DFT results

## a shorted capacitor of polar (Pca21) HfO2 (111) between Ru(0001) electrodes, 6 cation planes thick, hcp Ru strained to fit the film, abrupt single-domain model, polarization counted from cubic fluorite, with 1/2 H added for each outermost cation at its top interface, polarized toward the top interface, at the interface that the polarization points toward
r2SCAN+rVV10 results
remark: not checked against measurements
maximum height of the film's O atoms above its outermost cation plane: 0.85 Å